Relaxed structures from a DFT study of a Ga vacancy near the interface of pseudomorphic Al0.25Ga0.75N on GaN(0001)

They can include metastable forms and reference structures, such as a clean host or a free molecule. Learned potentials proposed many of the starting structures, and made any amorphous part.

A periodic cell (Al20Ga139N160, charge +1), relaxed in r2SCAN:
319
Lattice="12.7344 0 0 0 11.0283 0 0 0 25.7721" pbc="T T T"
N -0.001 1.841 0.715
N 3.181 1.839 0.67
N 6.365 1.842 0.713
N 9.549 1.841 0.666
N 1.589 4.595 0.716
N 4.776 4.595 0.714
N 7.956 4.596 0.706
N 11.142 4.595 0.714
N -0.001 7.354 0.672
N 3.182 7.355 0.717
N 6.366 7.354 0.669
N 9.549 7.356 0.716
N 1.592 10.11 0.716
N 4.772 10.11 0.716
N 7.959 10.11 0.716
N 11.14 10.11 0.716
Ga 1.595 0.922 1.341
Ga 4.766 0.923 1.339
Ga 7.963 0.924 1.337
Ga 11.137 0.923 1.339
Ga 3.18 3.67 1.339
Ga 6.367 3.678 1.348
Ga 9.548 3.672 1.337
Ga 1.585 6.437 1.341
Ga 4.778 6.438 1.339
Ga 7.952 6.436 1.337
Ga 11.147 6.438 1.339
Ga -0.001 9.186 1.341
Ga 6.365 9.187 1.34
Ga -0.001 3.676 1.351
Ga 3.181 9.192 1.353
Ga 9.55 9.193 1.351
N 1.592 0.921 3.296
N 4.773 0.921 3.294
N 7.96 0.921 3.293
N 11.139 0.921 3.294
N 3.183 3.675 3.294
N 6.367 3.677 3.3
N 9.549 3.675 3.292
N 12.732 3.677 3.302
N 1.589 6.435 3.296
N 4.777 6.434 3.294
N 7.956 6.434 3.293
N 11.143 6.434 3.294
N 3.182 9.191 3.303
N 6.366 9.188 3.295
N 9.549 9.19 3.302
N 12.733 9.189 3.296
Ga 3.182 1.838 3.936
Ga 6.366 1.838 3.932
Ga 9.55 1.839 3.935
Ga 12.733 1.837 3.932
Ga 1.591 4.596 3.933
Ga 4.774 4.596 3.932
Ga 7.959 4.596 3.932
Ga 11.14 4.596 3.932
Ga -0.001 7.353 3.936
Ga 3.182 7.352 3.933
Ga 6.366 7.352 3.935
Ga 9.549 7.351 3.932
Ga 1.589 10.11 3.933
Ga 4.775 10.11 3.932
Ga 7.957 10.11 3.931
Ga 11.142 10.11 3.932
N -0.001 1.837 5.887
N 3.184 1.837 5.888
N 6.367 1.837 5.886
N 9.55 1.838 5.888
N 1.592 4.594 5.887
N 4.775 4.595 5.886
N 7.959 4.595 5.886
N 11.142 4.595 5.886
N -0.001 7.352 5.889
N 3.184 7.351 5.887
N 6.367 7.351 5.888
N 9.55 7.351 5.886
N 1.591 10.109 5.887
N 4.776 10.109 5.886
N 7.958 10.109 5.886
N 11.143 10.109 5.886
Ga 1.591 0.918 6.525
Ga 4.776 0.918 6.525
Ga 7.958 0.918 6.524
Ga 11.143 0.918 6.525
Ga 0 3.675 6.524
Ga 3.183 3.676 6.525
Ga 6.367 3.675 6.524
Ga 9.551 3.676 6.524
Ga 1.592 6.432 6.524
Ga 4.775 6.432 6.525
Ga 7.959 6.432 6.524
Ga 11.142 6.432 6.525
Ga 0 9.19 6.525
Ga 3.183 9.19 6.525
Ga 6.367 9.19 6.524
Ga 9.551 9.19 6.524
N 1.591 0.918 8.478
N 4.775 0.918 8.478
N 7.958 0.917 8.478
N 11.142 0.918 8.478
N 0 3.675 8.48
N 3.183 3.675 8.478
N 6.367 3.675 8.479
N 9.55 3.675 8.477
N 1.592 6.432 8.477
N 4.775 6.432 8.478
N 7.959 6.432 8.477
N 11.142 6.432 8.478
N -0.001 9.19 8.478
N 3.183 9.189 8.48
N 6.367 9.189 8.477
N 9.55 9.189 8.479
Ga 0 1.835 9.116
Ga 3.183 1.836 9.114
Ga 6.366 1.835 9.116
Ga 9.55 1.836 9.114
Ga 1.592 4.594 9.116
Ga 4.774 4.594 9.116
Ga 7.96 4.594 9.115
Ga 11.141 4.594 9.116
Ga 3.183 7.35 9.116
Ga 9.55 7.349 9.115
Ga 0 7.351 9.113
Ga 6.367 7.35 9.113
Ga 1.59 10.109 9.117
Ga 4.776 10.108 9.116
Ga 7.957 10.107 9.115
Ga 11.143 10.108 9.116
N 0 1.833 11.071
N 3.183 1.836 11.066
N 6.367 1.833 11.071
N 9.551 1.836 11.066
N 1.594 4.595 11.071
N 4.773 4.594 11.071
N 7.961 4.594 11.069
N 11.141 4.594 11.07
N 3.183 7.348 11.071
N 9.55 7.347 11.07
N 0.001 7.351 11.066
N 6.368 7.35 11.065
N 1.589 10.109 11.072
N 4.778 10.108 11.071
N 7.957 10.107 11.07
N 11.144 10.108 11.071
Ga 1.593 0.918 11.712
Ga 4.773 0.917 11.71
Ga 7.96 0.916 11.707
Ga 11.141 0.918 11.71
Ga 0 3.674 11.698
Ga 3.183 3.672 11.709
Ga 6.368 3.674 11.698
Ga 9.551 3.672 11.709
Ga 1.591 6.432 11.71
Ga 4.777 6.433 11.708
Ga 7.958 6.431 11.709
Ga 11.145 6.432 11.707
Ga 0 9.187 11.711
Ga 3.183 9.188 11.7
Ga 6.367 9.186 11.71
Ga 9.55 9.187 11.699
N 0.001 3.673 13.646
N 6.368 3.674 13.646
N 3.183 9.189 13.647
N 9.549 9.187 13.647
N 1.622 0.936 13.672
N 4.743 0.933 13.668
N 7.989 0.931 13.665
N 11.111 0.933 13.669
N 3.183 3.638 13.669
N 9.55 3.638 13.668
N 1.561 6.449 13.67
N 7.929 6.446 13.669
N 4.805 6.451 13.666
N 11.174 6.45 13.665
N -0.001 9.153 13.67
N 6.367 9.151 13.671
Al 3.184 1.836 14.275
Ga 6.367 1.832 14.28
Al 9.548 1.833 14.269
Ga 12.733 1.836 14.287
Ga 1.591 4.594 14.285
Ga 4.775 4.595 14.279
Ga 7.96 4.591 14.286
Ga 11.143 4.594 14.281
Al 6.367 7.347 14.272
Ga 9.551 7.347 14.283
Al 0 7.351 14.272
Ga 3.184 7.351 14.286
Ga 1.591 10.108 14.287
Ga 4.775 10.106 14.287
Ga 7.958 10.105 14.288
Ga 11.141 10.106 14.286
N 3.184 1.838 16.17
N 9.545 1.83 16.159
N 6.369 1.864 16.232
N 12.73 1.872 16.246
N 1.561 4.576 16.243
N 4.803 4.581 16.233
N 11.178 4.582 16.233
N 6.365 7.345 16.165
N 0.002 7.353 16.168
N 3.183 7.387 16.243
N 9.555 7.381 16.237
N 1.622 10.092 16.244
N 4.744 10.088 16.243
N 7.988 10.083 16.246
N 11.109 10.088 16.244
N 7.933 4.572 16.251
Ga 1.597 0.924 16.847
Ga 4.771 0.921 16.849
Ga 7.963 0.917 16.844
Ga 11.129 0.922 16.846
Ga 3.188 3.671 16.844
Al 6.366 3.669 16.84
Al 12.732 3.675 16.839
Ga 1.586 6.436 16.846
Ga 4.781 6.435 16.848
Ga 11.15 6.435 16.843
Ga 0 9.184 16.846
Al 3.182 9.19 16.843
Ga 6.365 9.174 16.849
Al 9.547 9.181 16.842
Ga 9.552 3.666 16.857
Ga 7.954 6.422 16.866
N 9.749 3.526 18.745
N 6.19 3.581 18.688
N 0.02 3.677 18.738
N 3.175 9.19 18.736
N 9.557 9.201 18.74
N 1.622 0.941 18.807
N 4.725 0.922 18.807
N 7.983 0.927 18.806
N 11.113 0.922 18.805
N 3.173 3.643 18.804
N 1.558 6.456 18.806
N 4.797 6.459 18.808
N 11.184 6.458 18.806
N 7.928 6.657 18.757
N 0.004 9.152 18.806
N 6.349 9.162 18.808
Al 3.182 1.841 19.413
Ga 6.368 1.841 19.42
Al 9.539 1.812 19.424
Ga 12.729 1.843 19.412
Ga 1.587 4.609 19.421
Ga 4.792 4.615 19.428
Ga 11.143 4.609 19.422
Ga 9.559 7.346 19.424
Al 0.004 7.356 19.413
Ga 3.177 7.364 19.414
Al 6.344 7.358 19.424
Ga 1.597 10.11 19.413
Ga 4.754 10.106 19.418
Ga 7.954 10.097 19.411
Ga 11.145 10.093 19.421
N 3.178 1.842 21.301
N 9.547 1.83 21.309
N -0.001 7.355 21.303
N 6.356 7.359 21.312
N 6.358 1.866 21.373
N 12.73 1.879 21.369
N 1.555 4.582 21.373
N 4.792 4.583 21.377
N 11.181 4.583 21.374
N 3.179 7.393 21.373
N 9.558 7.398 21.377
N 1.621 10.093 21.37
N 4.734 10.091 21.374
N 7.988 10.089 21.371
N 11.111 10.09 21.374
N 7.924 4.586 21.57
Ga 9.555 3.668 21.944
Ga 1.594 0.924 21.975
Ga 4.759 0.92 21.976
Ga 7.958 0.921 21.977
Ga 11.137 0.922 21.977
Al 0.001 3.677 21.977
Ga 3.174 3.669 21.978
Al 6.344 3.666 21.955
Ga 1.583 6.441 21.98
Ga 4.774 6.441 21.982
Ga 11.15 6.441 21.981
Ga 7.951 6.451 21.953
Ga 0.001 9.184 21.979
Al 3.178 9.192 21.979
Ga 6.36 9.19 21.978
Al 9.549 9.197 21.978
N 1.623 0.941 23.931
N 4.735 0.94 23.933
N 7.99 0.938 23.933
N 11.108 0.939 23.932
N 3.179 3.638 23.934
N 9.555 3.636 23.933
N -0.001 3.677 23.869
N 6.357 3.674 23.872
N 1.554 6.455 23.935
N 4.804 6.457 23.937
N 7.923 6.465 23.94
N 11.177 6.456 23.936
N 3.179 9.192 23.871
N 6.362 9.156 23.934
N 9.549 9.195 23.87
N 12.733 9.151 23.934
Al 3.179 1.84 24.544
Ga 6.363 1.836 24.532
Al 9.55 1.833 24.538
Ga 12.733 1.844 24.535
Ga 1.585 4.596 24.536
Ga 4.77 4.598 24.533
Ga 7.953 4.596 24.517
Ga 11.148 4.596 24.532
Al 0 7.356 24.546
Ga 3.178 7.361 24.538
Al 6.359 7.36 24.541
Ga 9.553 7.363 24.534
Ga 1.593 10.11 24.536
Ga 4.765 10.109 24.536
Ga 7.96 10.106 24.536
Ga 11.139 10.108 24.536

A periodic cell (Al20Ga139N160, charge -1, net moment 2 μB), relaxed in r2SCAN:
319
Lattice="12.7344 0 0 0 11.0283 0 0 0 25.7721" pbc="T T T"
N 0 1.84 0.713
N 3.183 1.838 0.67
N 6.366 1.839 0.715
N 9.55 1.837 0.665
N 1.589 4.594 0.715
N 4.775 4.595 0.715
N 7.956 4.594 0.7
N 11.144 4.594 0.71
N 0 7.352 0.669
N 3.182 7.355 0.716
N 6.365 7.353 0.667
N 9.55 7.354 0.71
N 1.593 10.109 0.715
N 4.772 10.109 0.716
N 7.96 10.108 0.714
N 11.14 10.108 0.714
Ga 1.595 0.922 1.336
Ga 4.769 0.922 1.336
Ga 7.964 0.921 1.333
Ga 11.137 0.922 1.333
Ga 3.182 3.671 1.336
Ga 6.369 3.678 1.341
Ga 9.548 3.671 1.327
Ga 12.732 3.676 1.345
Ga 1.585 6.436 1.336
Ga 4.78 6.437 1.335
Ga 7.953 6.434 1.327
Ga 11.146 6.435 1.331
Ga -0.001 9.184 1.335
Ga 3.182 9.191 1.348
Ga 6.367 9.184 1.334
Ga 9.55 9.189 1.345
N 1.593 0.92 3.294
N 4.772 0.92 3.294
N 7.96 0.92 3.292
N 11.14 0.92 3.292
N -0.001 3.676 3.3
N 3.182 3.674 3.294
N 6.367 3.676 3.297
N 9.549 3.674 3.288
N 1.589 6.434 3.294
N 4.776 6.434 3.293
N 7.956 6.433 3.288
N 11.143 6.434 3.291
N -0.001 9.188 3.293
N 3.182 9.19 3.302
N 6.366 9.188 3.293
N 9.55 9.19 3.299
Ga 3.183 1.838 3.934
Ga 6.367 1.838 3.928
Ga 9.55 1.839 3.93
Ga 12.733 1.837 3.929
Ga 1.591 4.595 3.93
Ga 4.774 4.595 3.928
Ga 7.959 4.596 3.926
Ga 11.14 4.595 3.927
Ga 3.183 7.351 3.93
Ga 6.367 7.352 3.931
Ga 9.549 7.35 3.926
Ga 12.733 7.352 3.932
Ga 1.59 10.11 3.93
Ga 4.776 10.11 3.93
Ga 7.958 10.11 3.928
Ga 11.142 10.11 3.928
N -0.001 1.837 5.885
N 3.183 1.838 5.888
N 6.366 1.838 5.884
N 9.55 1.838 5.885
N 1.591 4.595 5.885
N 4.774 4.595 5.884
N 7.959 4.595 5.883
N 11.141 4.595 5.883
N -0.001 7.352 5.886
N 3.183 7.352 5.886
N 6.367 7.352 5.885
N 9.55 7.351 5.883
N 1.591 10.109 5.886
N 4.775 10.109 5.885
N 7.958 10.109 5.884
N 11.142 10.109 5.884
Ga 1.59 0.919 6.524
Ga 4.775 0.919 6.524
Ga 7.958 0.919 6.522
Ga 11.142 0.919 6.523
Ga 3.183 3.677 6.524
Ga 6.367 3.676 6.522
Ga 9.55 3.676 6.522
Ga 12.733 3.676 6.523
Ga 1.591 6.433 6.524
Ga 4.774 6.433 6.523
Ga 7.959 6.433 6.522
Ga 11.141 6.433 6.522
Ga 3.183 9.19 6.524
Ga 6.366 9.19 6.523
Ga 9.55 9.19 6.522
Ga 12.733 9.191 6.524
N 1.59 0.919 8.477
N 4.775 0.919 8.476
N 7.958 0.919 8.475
N 11.142 0.918 8.475
N -0.001 3.676 8.478
N 3.183 3.676 8.476
N 6.366 3.676 8.477
N 9.55 3.676 8.474
N 1.591 6.433 8.476
N 4.774 6.433 8.476
N 7.958 6.433 8.474
N 11.141 6.433 8.475
N -0.001 9.19 8.476
N 3.182 9.19 8.479
N 6.366 9.19 8.475
N 9.55 9.19 8.476
Ga 3.183 1.838 9.116
Ga 6.367 1.837 9.118
Ga 9.55 1.838 9.115
Ga 12.733 1.837 9.119
Ga 1.591 4.596 9.118
Ga 4.774 4.595 9.118
Ga 7.96 4.596 9.117
Ga 11.14 4.596 9.117
Ga 3.182 7.351 9.118
Ga 6.367 7.352 9.115
Ga 9.55 7.351 9.117
Ga 12.733 7.352 9.116
Ga 1.589 10.11 9.119
Ga 4.776 10.11 9.118
Ga 7.957 10.109 9.117
Ga 11.142 10.11 9.118
N -0.001 1.835 11.07
N 3.182 1.838 11.065
N 6.367 1.835 11.07
N 9.55 1.837 11.063
N 1.593 4.596 11.07
N 4.773 4.596 11.07
N 7.961 4.596 11.067
N 11.14 4.596 11.068
N 9.55 7.349 11.067
N -0.001 7.352 11.064
N 3.182 7.35 11.069
N 6.367 7.352 11.062
N 1.588 10.111 11.071
N 4.777 10.11 11.07
N 7.956 10.109 11.067
N 11.144 10.11 11.069
Ga 1.591 0.921 11.717
Ga 4.773 0.92 11.715
Ga 7.961 0.918 11.714
Ga 11.14 0.919 11.716
Ga 3.182 3.674 11.715
Ga 6.369 3.677 11.705
Ga 9.55 3.674 11.716
Ga 12.732 3.676 11.706
Ga 1.589 6.434 11.716
Ga 4.776 6.435 11.713
Ga 7.957 6.433 11.716
Ga 11.142 6.433 11.716
Ga 3.183 9.19 11.705
Ga 6.367 9.188 11.716
Ga 9.549 9.189 11.705
Ga 12.732 9.188 11.716
N 6.369 3.677 13.646
N 12.733 3.675 13.646
N 3.182 9.191 13.647
N 9.549 9.189 13.645
N 1.622 0.938 13.673
N 4.742 0.936 13.669
N 7.99 0.933 13.665
N 11.111 0.936 13.669
N 3.182 3.64 13.669
N 9.55 3.639 13.665
N 1.56 6.451 13.67
N 4.805 6.453 13.665
N 7.927 6.45 13.665
N 11.173 6.45 13.665
N -0.001 9.154 13.67
N 6.366 9.154 13.668
Al 3.183 1.839 14.282
Ga 6.37 1.836 14.288
Al 9.549 1.839 14.284
Ga 12.73 1.84 14.299
Ga 1.588 4.594 14.295
Ga 4.775 4.598 14.287
Ga 7.965 4.598 14.305
Ga 11.139 4.594 14.301
Ga 9.548 7.349 14.301
Ga 3.183 7.353 14.294
Al 6.369 7.35 14.284
Al 12.731 7.351 14.281
Ga 1.59 10.11 14.295
Ga 4.776 10.108 14.296
Ga 7.96 10.106 14.299
Ga 11.138 10.108 14.298
N 3.185 1.842 16.173
N 9.547 1.831 16.162
N 6.371 1.869 16.235
N 12.731 1.875 16.249
N 1.561 4.578 16.245
N 4.805 4.583 16.235
N 7.934 4.579 16.246
N 11.173 4.58 16.239
N 0.001 7.353 16.169
N 3.181 7.391 16.246
N 6.361 7.35 16.162
N 9.553 7.383 16.238
N 1.621 10.095 16.247
N 4.743 10.094 16.246
N 7.988 10.084 16.248
N 11.11 10.089 16.245
Al 6.383 3.684 16.821
Al 3.182 9.194 16.848
Ga 1.596 0.928 16.856
Ga 4.775 0.926 16.855
Ga 7.972 0.919 16.855
Ga 11.125 0.924 16.864
Ga 3.188 3.676 16.855
Ga 9.54 3.67 16.916
Al 12.725 3.681 16.857
Ga 1.583 6.438 16.854
Ga 4.787 6.442 16.852
Ga 7.95 6.424 16.919
Ga 11.142 6.432 16.857
Ga 6.367 9.171 16.863
Al 9.55 9.177 16.858
Ga 12.73 9.181 16.854
N 6.185 3.571 18.681
N 0.024 3.683 18.744
N 3.176 9.197 18.739
N 9.568 9.197 18.745
N 1.629 0.943 18.812
N 4.737 0.942 18.811
N 7.998 0.921 18.81
N 11.13 0.903 18.816
N 9.684 3.536 18.782
N 3.185 3.651 18.812
N 1.56 6.457 18.81
N 4.796 6.469 18.809
N 11.18 6.452 18.809
N 7.904 6.609 18.785
N 0.011 9.143 18.81
N 6.338 9.182 18.816
Al 3.187 1.85 19.41
Ga 6.394 1.821 19.426
Al 9.563 1.836 19.406
Ga 12.726 1.853 19.404
Ga 1.584 4.598 19.412
Ga 4.78 4.63 19.428
Ga 11.109 4.581 19.399
Ga 9.522 7.325 19.399
Al 12.728 7.345 19.41
Ga 3.178 7.367 19.411
Al 6.375 7.361 19.407
Ga 1.593 10.111 19.41
Ga 4.759 10.116 19.413
Ga 7.969 10.086 19.404
Ga 11.144 10.091 19.413
N 3.183 1.843 21.303
N 9.556 1.818 21.307
N 0.002 7.351 21.304
N 6.352 7.366 21.308
N 0.002 1.878 21.372
N 6.365 1.864 21.378
N 1.561 4.58 21.375
N 4.798 4.584 21.38
N 11.187 4.58 21.372
N 3.18 7.394 21.375
N 9.559 7.396 21.372
N 1.623 10.092 21.373
N 4.733 10.094 21.377
N 7.991 10.086 21.373
N 11.116 10.084 21.379
N 7.924 4.575 21.587
Ga 9.575 3.654 21.932
Ga 7.952 6.464 21.933
Ga 1.596 0.925 21.968
Ga 4.763 0.92 21.974
Ga 7.972 0.917 21.972
Ga 11.142 0.916 21.969
Al 0 3.679 21.968
Ga 3.176 3.672 21.973
Al 6.335 3.658 21.967
Ga 1.583 6.439 21.972
Ga 4.781 6.445 21.976
Ga 11.145 6.434 21.965
Ga 0.001 9.179 21.972
Al 3.179 9.192 21.975
Ga 6.363 9.19 21.97
Al 9.553 9.188 21.968
N 1.627 0.939 23.932
N 4.737 0.939 23.935
N 7.993 0.937 23.935
N 11.111 0.936 23.933
N 3.181 3.636 23.934
N 9.557 3.63 23.924
N 0.002 3.675 23.867
N 6.354 3.669 23.872
N 1.556 6.454 23.935
N 4.806 6.455 23.937
N 7.922 6.463 23.925
N 11.178 6.454 23.932
N 0.001 9.149 23.935
N 3.181 9.191 23.872
N 6.364 9.154 23.934
N 9.551 9.192 23.869
Ga 0 1.843 24.528
Al 3.182 1.839 24.54
Ga 6.367 1.837 24.531
Al 9.552 1.837 24.533
Ga 1.585 4.593 24.53
Ga 4.774 4.596 24.532
Ga 7.957 4.595 24.503
Ga 11.145 4.592 24.521
Ga 3.181 7.357 24.532
Al 6.367 7.354 24.535
Ga 9.549 7.356 24.522
Al 12.732 7.351 24.539
Ga 1.594 10.108 24.53
Ga 4.77 10.107 24.531
Ga 7.963 10.106 24.529
Ga 11.139 10.106 24.528

A periodic cell (Al20Ga139N160, net moment 3 μB), relaxed in r2SCAN:
319
Lattice="12.7344 0 0 0 11.0283 0 0 0 25.7721" pbc="T T T"
N 3.182 1.838 0.67
N 6.365 1.839 0.715
N 9.55 1.837 0.669
N 12.733 1.84 0.715
N 1.588 4.594 0.716
N 4.775 4.594 0.716
N 7.956 4.594 0.704
N 11.143 4.594 0.714
N -0.001 7.352 0.671
N 3.181 7.354 0.717
N 6.365 7.352 0.669
N 9.55 7.354 0.715
N 1.592 10.108 0.716
N 4.772 10.108 0.717
N 7.959 10.107 0.716
N 11.14 10.108 0.716
Ga 1.595 0.922 1.341
Ga 4.768 0.922 1.341
Ga 7.963 0.922 1.339
Ga 11.136 0.922 1.34
Ga 3.182 3.67 1.341
Ga 6.367 3.677 1.348
Ga 9.547 3.671 1.335
Ga 1.585 6.436 1.342
Ga 4.779 6.436 1.34
Ga 7.952 6.434 1.336
Ga 11.146 6.436 1.339
Ga 6.365 9.184 1.341
Ga 12.733 9.184 1.341
Ga 12.732 3.676 1.352
Ga 3.181 9.19 1.353
Ga 9.549 9.189 1.352
N 1.592 0.92 3.296
N 4.772 0.92 3.296
N 7.959 0.92 3.295
N 11.139 0.92 3.295
N 3.182 3.674 3.296
N 6.366 3.676 3.3
N 9.549 3.674 3.292
N 12.733 3.676 3.303
N 1.588 6.434 3.297
N 4.776 6.434 3.295
N 7.955 6.433 3.292
N 11.143 6.434 3.295
N 3.182 9.19 3.304
N 6.365 9.188 3.296
N 9.549 9.19 3.303
N 12.733 9.188 3.296
Ga 3.182 1.838 3.937
Ga 6.366 1.838 3.932
Ga 9.549 1.839 3.935
Ga 12.733 1.837 3.933
Ga 1.591 4.595 3.933
Ga 4.774 4.595 3.932
Ga 7.958 4.595 3.931
Ga 11.14 4.595 3.931
Ga 3.182 7.351 3.933
Ga 6.366 7.351 3.935
Ga 9.549 7.351 3.932
Ga 12.733 7.352 3.936
Ga 1.589 10.11 3.934
Ga 4.775 10.11 3.933
Ga 7.957 10.11 3.932
Ga 11.142 10.11 3.933
N -0.001 1.838 5.888
N 3.183 1.838 5.89
N 6.366 1.838 5.887
N 9.55 1.838 5.888
N 1.591 4.595 5.888
N 4.774 4.595 5.887
N 7.958 4.595 5.886
N 11.141 4.595 5.887
N -0.001 7.352 5.889
N 3.183 7.352 5.888
N 6.366 7.352 5.889
N 9.55 7.352 5.887
N 1.59 10.11 5.888
N 4.775 10.11 5.888
N 7.958 10.11 5.887
N 11.142 10.11 5.888
Ga 1.59 0.919 6.525
Ga 4.775 0.919 6.524
Ga 7.957 0.919 6.524
Ga 11.142 0.919 6.524
Ga 3.183 3.676 6.524
Ga 6.366 3.676 6.524
Ga 9.55 3.676 6.524
Ga 12.733 3.676 6.524
Ga 1.591 6.433 6.524
Ga 4.774 6.433 6.524
Ga 7.958 6.433 6.524
Ga 11.141 6.433 6.524
Ga -0.001 9.191 6.525
Ga 3.182 9.19 6.525
Ga 6.366 9.191 6.524
Ga 9.55 9.19 6.524
N 1.591 0.919 8.479
N 4.774 0.919 8.479
N 7.958 0.919 8.478
N 11.142 0.919 8.478
N -0.001 3.676 8.48
N 3.183 3.676 8.478
N 6.366 3.676 8.48
N 9.55 3.676 8.478
N 1.591 6.433 8.478
N 4.774 6.433 8.478
N 7.958 6.433 8.478
N 11.142 6.433 8.478
N -0.001 9.191 8.479
N 3.182 9.191 8.481
N 6.366 9.191 8.478
N 9.55 9.19 8.48
Ga -0.001 1.837 9.116
Ga 3.183 1.838 9.114
Ga 6.366 1.837 9.116
Ga 9.55 1.838 9.113
Ga 1.592 4.596 9.116
Ga 4.773 4.596 9.116
Ga 7.959 4.596 9.115
Ga 11.141 4.596 9.115
Ga 0 7.353 9.113
Ga 3.183 7.351 9.116
Ga 6.366 7.353 9.113
Ga 9.55 7.351 9.115
Ga 1.59 10.11 9.117
Ga 4.776 10.11 9.116
Ga 7.957 10.11 9.115
Ga 11.143 10.11 9.116
N 0 1.836 11.071
N 3.183 1.838 11.066
N 6.367 1.835 11.071
N 9.551 1.838 11.065
N 1.594 4.597 11.071
N 4.772 4.596 11.071
N 7.961 4.596 11.07
N 11.14 4.596 11.07
N 0 7.353 11.065
N 3.182 7.351 11.071
N 6.367 7.353 11.065
N 9.55 7.35 11.07
N 1.589 10.112 11.072
N 4.777 10.111 11.071
N 7.956 10.11 11.069
N 11.145 10.111 11.071
Ga 1.593 0.921 11.712
Ga 4.772 0.92 11.71
Ga 7.96 0.919 11.708
Ga 11.141 0.92 11.71
Ga 0 3.676 11.699
Ga 3.182 3.674 11.71
Ga 6.367 3.676 11.698
Ga 9.551 3.674 11.708
Ga 1.59 6.435 11.71
Ga 4.776 6.435 11.708
Ga 7.957 6.435 11.708
Ga 11.145 6.435 11.708
Ga 0 9.189 11.711
Ga 3.183 9.191 11.7
Ga 6.367 9.189 11.71
Ga 9.55 9.191 11.698
N 0.001 3.676 13.645
N 6.367 3.676 13.646
N 3.183 9.191 13.647
N 9.55 9.191 13.645
N 1.623 0.939 13.672
N 4.743 0.937 13.669
N 7.99 0.935 13.666
N 11.112 0.937 13.669
N 3.183 3.64 13.669
N 9.551 3.64 13.668
N 1.561 6.451 13.67
N 4.804 6.453 13.666
N 7.928 6.452 13.668
N 11.175 6.452 13.665
N 0 9.156 13.67
N 6.366 9.155 13.669
Ga -0.001 1.839 14.289
Al 3.184 1.839 14.276
Ga 6.368 1.836 14.282
Al 9.55 1.836 14.271
Ga 1.591 4.595 14.288
Ga 4.774 4.597 14.281
Ga 7.96 4.596 14.279
Ga 11.144 4.597 14.282
Al 0 7.353 14.273
Ga 3.183 7.354 14.287
Al 6.365 7.353 14.27
Ga 9.553 7.353 14.282
Ga 1.592 10.111 14.288
Ga 4.775 10.11 14.288
Ga 7.959 10.108 14.288
Ga 11.142 10.109 14.288
N 3.186 1.841 16.171
N 9.547 1.835 16.161
N 6.372 1.871 16.235
N 12.732 1.875 16.246
N 1.561 4.578 16.244
N 4.807 4.582 16.235
N 7.932 4.579 16.243
N 11.175 4.582 16.234
N 0.001 7.354 16.167
N 3.183 7.39 16.244
N 6.363 7.35 16.16
N 9.555 7.386 16.234
N 1.622 10.095 16.244
N 4.744 10.093 16.244
N 7.989 10.087 16.245
N 11.11 10.091 16.244
Ga 1.598 0.926 16.849
Ga 7.965 0.92 16.848
Ga 11.132 0.924 16.849
Al 6.375 3.68 16.827
Ga 9.544 3.674 16.84
Al 12.731 3.679 16.844
Ga 1.585 6.438 16.847
Ga 4.781 6.438 16.847
Ga 7.954 6.428 16.839
Ga 11.149 6.437 16.843
Ga 0 9.185 16.847
Al 3.183 9.193 16.844
Ga 6.365 9.178 16.849
Al 9.55 9.185 16.844
Ga 4.773 0.926 16.85
Ga 3.188 3.673 16.85
N 9.724 3.535 18.746
N 6.213 3.587 18.689
N 0.007 3.68 18.737
N 7.923 6.655 18.745
N 3.178 9.192 18.736
N 9.557 9.193 18.738
N 1.625 0.942 18.807
N 4.74 0.934 18.808
N 7.99 0.922 18.807
N 11.115 0.925 18.808
N 3.178 3.644 18.808
N 1.557 6.454 18.805
N 4.794 6.457 18.806
N 11.185 6.457 18.803
N 0.004 9.152 18.805
N 6.354 9.158 18.808
Al 3.185 1.844 19.41
Ga 6.382 1.829 19.429
Al 9.542 1.802 19.427
Ga 12.732 1.848 19.41
Ga 1.586 4.597 19.414
Ga 4.777 4.612 19.43
Ga 11.157 4.612 19.424
Al 0.005 7.356 19.411
Ga 3.174 7.363 19.413
Al 6.33 7.36 19.428
Ga 9.574 7.355 19.424
Ga 1.596 10.111 19.411
Ga 4.759 10.109 19.414
Ga 7.961 10.091 19.412
Ga 11.144 10.1 19.415
N 3.181 1.839 21.3
N 9.549 1.825 21.307
N -0.001 7.352 21.301
N 6.355 7.356 21.308
N 6.363 1.863 21.377
N 12.733 1.877 21.369
N 1.556 4.578 21.371
N 4.795 4.58 21.377
N 11.183 4.58 21.372
N 3.18 7.391 21.372
N 9.558 7.395 21.373
N 1.623 10.091 21.37
N 4.736 10.089 21.372
N 7.99 10.086 21.372
N 11.111 10.088 21.372
N 7.926 4.576 21.549
Ga 1.596 0.923 21.974
Ga 4.761 0.918 21.978
Ga 7.963 0.918 21.983
Ga 11.14 0.919 21.978
Al 0.002 3.676 21.977
Ga 3.175 3.668 21.978
Al 6.341 3.661 21.965
Ga 9.566 3.66 21.954
Ga 1.583 6.437 21.978
Ga 4.776 6.437 21.985
Ga 11.15 6.438 21.982
Ga 7.952 6.454 21.955
Ga 0 9.182 21.977
Al 3.179 9.19 21.978
Ga 6.362 9.187 21.979
Al 9.551 9.193 21.978
N 1.625 0.939 23.931
N 4.736 0.937 23.933
N 7.992 0.937 23.936
N 11.108 0.937 23.933
N 3.179 3.635 23.933
N 9.556 3.631 23.928
N 0 3.675 23.869
N 6.356 3.67 23.868
N 1.555 6.453 23.933
N 4.806 6.454 23.937
N 7.922 6.461 23.929
N 11.177 6.454 23.935
N -0.001 9.149 23.933
N 3.18 9.19 23.87
N 6.364 9.152 23.934
N 9.55 9.191 23.87
Ga -0.001 1.842 24.535
Al 3.18 1.838 24.545
Ga 6.364 1.839 24.536
Al 9.551 1.836 24.542
Ga 1.585 4.593 24.537
Ga 4.774 4.593 24.537
Ga 7.954 4.592 24.515
Ga 11.146 4.592 24.534
Al -0.001 7.352 24.546
Ga 3.18 7.357 24.538
Al 6.364 7.353 24.543
Ga 9.549 7.357 24.534
Ga 1.593 10.107 24.536
Ga 4.768 10.106 24.537
Ga 7.961 10.105 24.538
Ga 11.138 10.106 24.536
